First-principles data

Within GGA-PBEsol, KIn3As2Te2 (P-4m2) is found to have a lowest optical phonon at the zone centre (negative if imaginary) of 11.99 cm⁻¹.